Calculated properties

PET-MAD-S 1.6 (machine-learned potential) predicts that YIn₄N₅ (I4/m) (+1.5% (001) biaxial strain) has an energy relative to the unstrained structure of 5.029 meV/atom and an average of the two in-plane principal stresses (tension taken as positive) of 3.998 GPa.
CHGNet 0.3.0 (machine-learned potential) gives CoVO₄ (Cmmm) (+1% (010) biaxial strain) an energy relative to the unstrained structure of 1.646 meV/atom and an average of the two in-plane principal stresses (tension taken as positive) of 2.578 GPa.